Within HSE06, a pair made of strontium incorporated on the hafnium sublattice and a vacancy on the oxygen sublattice in monoclinic hafnium dioxide (charge -1, spin 1/2, on the O site with 3 Hf at a mean 2.08 Å, about C1 symmetry, nucleus: O with 4 Hf at 2.17 to 2.28 Å, 2.18 Å from the atom with the most spin) is found to have a p-orbital spin population in the atom's PAW sphere of 0.022 electrons. A pair made of copper incorporated on the zinc sublattice and magnesium incorporated on the zinc sublattice in wurtzite zinc(II) oxide in P63mc (charge 0, spin 1/2, about C1 symmetry, nucleus: O with 1 Mg at 1.95 Å, 1 Cu at 1.97 Å and 2 Zn at 1.97 to 1.98 Å, 1.97 Å from the atom with the most spin) was studied in HSE06, where its p-orbital spin population in the atom's PAW sphere equals 0.033 electrons.